First-principles data

| crystal | space group | case | method | remark | result |
|---|---|---|---|---|---|
| Ir3La2MgGe4 | P-4m2, #115 | - | AM05 | - | near-Fermi-level density of states (DOS, window half-width ≈ 0.4 eV) 0.600 states/eV per atom |
| Ni4Zr3Ge2Si2 | C2/m, #12 | neutral Ni antisite on the Ge site (Ni_{Ge}), 33 atoms per supercell | r2SCAN | - | mean outward relaxation of the nearest neighbours around the defect -0.050 Å; largest displacement of a host atom 0.127 Å |
| BiGaPt2Zr2(110) slab | I-42d, #122 | slab thickness = 4.5 Å | PBEsol | - | electron work function 3.92 eV |
| KNiRhCl6 | P312 | neutral Ni-on-Cl antisite, 27-atom cell, from the pure elements | r2SCAN | doubtful: it includes the strain energy of another functional's geometry | formation enthalpy 4.01 eV |
| FeCo3Pt4 | I4/mmm | neutral Pt-on-Fe antisite, 32-atom cell | PBEsol+DMFT | - | maximum dynamically screened moment of a d shell in the paramagnetic state 2.718 μ_B; largest unscreened (instantaneous) d-shell local moment 2.908 μ_B |
| Al2Ga5InAs8 | C2, #5 | - | HSE06 | - | atomic volume 23.6 A^3/atom |
| Al3AgCo2 | P4/mmm, #123 | - | HSE06 | - | elastic tensor component C33 163.7 GPa; elastic tensor component C44 66.75 GPa; Poisson's ratio (Hill) 0.259; longitudinal acoustic velocity (polycrystalline average) 6.141 km s⁻¹; v_t (polycrystal) 3.503 km s⁻¹; θ_D^el 493.1 K |
| Cu2LaSrSb2 | P-3m1, #164 | - | SG4 | - | near-Fermi-level density of states (DOS, window half-width ≈ 0.2 eV) 0.388 states/eV per atom |
| W3La2O12 | C2/c, #15 | Sc replacing La (Sc_{La}), sublattice concentration 1/4 | r2SCAN | - | substitution energy E_sub 1.55 eV |
| Sr3CaGe2O8 | Amm2 | - | vdW-DF3-opt2 | doubtful: it includes the strain energy of another functional's geometry | Ca2GeO4–Sr2GeO4 mixing energy (I4/mmm endmembers as reference) 8.265 meV atom⁻¹ |
| In4ZnCdO8 | R3m, #160 | - | vdW-DF3-opt1 | - | calculated largest E_g near the Fermi energy 0.392 eV; calculated HOMO-LUMO gap 0.392 eV |
| InBi3Sb2Te9 | Cm, #8 | 2D sheet, N = 2 layers | rVV10 | - | hole conductivity effective mass (directional harmonic mean) 0.400 mₑ |
| Ti2ScLiO6 | R3, #146 | neutral Sc antisite on the Li site (Sc_{Li}), 40 atoms per supercell | r2SCAN | - | total magnetic moment per cell 2 μ_B; maximum local spin moment 0.271 μ_B |
| La2RuPt3P4 | P-4m2 | Sc substituting for La, 1 in 8 | r2SCAN+SOC | - | near-Fermi-level density of states (DOS, window half-width ≈ 0.4 eV) 0.431 states/eV per atom |
| Ag5Se4(001) slab | I4/m, #87 | slab thickness = 8.6 Å | BEEF-vdW | doubtful | near-Fermi-level density of states (DOS, window half-width ≈ 0.2 eV) 0.386 states/eV per atom |
| Fr2RbLuF6 | Fm-3m | - | PBEsol | - | formation energy -3.27 eV/atom |
| Ti2AlN | P63/mmc | - | HSE06 | - | near-Fermi-level density of states (DOS, window half-width ≈ 0.4 eV) 0.330 states/eV per atom |
| LuLiSTe(11-20) slab | P3m1, #156 | slab thickness = 8.2 Å | AM05 | - | electron affinity χ 2.78 eV |
| AgH3NBr(010) slab | P21/m, #11 | slab thickness = 8.9 Å | HSE06 | - | specific surface energy 0.07 J/m² |
| AlFe2(0001) slab | P-3m1, #164 | slab thickness = 10.2 Å | r2SCAN | - | near-Fermi-level density of states (DOS, window half-width ≈ 0.2 eV) 0.646 states/eV per atom; spin polarisation of the electronic states near the Fermi level -32.28 %; maximum local spin moment 2.807 μ_B; orbital contribution to the magnetic moment of the most magnetic element 0.048 μ_B |
| SnTa5 | - | (010) slab, t_film ≈ 14 Å, surface ∥ parent {110}_cubic, outermost Ta → V | PBEsol | doubtful | near-Fermi-level density of states (DOS, window half-width ≈ 0.2 eV) 1.180 states/eV per atom; spin polarisation of the electronic states near the Fermi level -10.05 %; maximum local spin moment 1.528 μ_B |
| Sn5Mg3O8 | Cmm2, #35 | - | r2SCAN+D3(BJ) | - | atomic volume 17.2 A^3/atom |
| Au4Nb | I4/m, #87 | - | r2SCAN-L | - | calculated band gap 0.00 eV |
| MgSr4Ba5(101) slab | P4/mmm, #123 | slab thickness = 17.2 Å | PBEsol | - | specific surface energy 0.46 J/m² |
| Ni9ScGe2 | P4/mmm, #123 | Si replacing Ge (Si_{Ge}), sublattice concentration 1/8 | r2SCAN+rVV10 | - | near-Fermi-level density of states (DOS, window half-width ≈ 0.4 eV) 0.737 states/eV per atom |
| NiK2O2 | - | (110) slab, around 11 angstroms thick, outermost nickel swapped out for manganese | PBEsol | doubtful: differences from other cells or methods may come from unequal k-meshes, smearings or other settings | maximum local spin moment 3.364 μ_B |
| RhZrHf4 | P4/mmm, #123 | Y replacing Hf (Y_{Hf}) (12-fold site), with 12.5% yttrium | r2SCAN | - | near-Fermi-level density of states (DOS, window half-width ≈ 0.4 eV) 1.075 states/eV per atom |
| SbAs3N4O4 | P1, #1 | - | PBEsol | - | atomic volume 16.3 A^3/atom |
| NiBa3O4 | R-3c, #167 | Ga replacing Ni (Ga_{Ni}), sublattice concentration 1/4 | PBEsol | - | substitution energy E_sub -1.45 eV |
| Zn5SSe2Te2 | I-4m2, #119 | - | r2SCAN | - | hole conductivity effective mass (directional harmonic mean) 0.299 mₑ |
| Ca2LaIr | Pnma | (010) surface, 9.6 Å film | HSE06 | - | calculated band gap 0.00 eV |
| Al3CuY2(11-20) slab | P3m1, #156 | slab thickness = 6.6 Å | HSE06 | - | near-Fermi-level density of states (DOS, window half-width ≈ 0.2 eV) 0.528 states/eV per atom |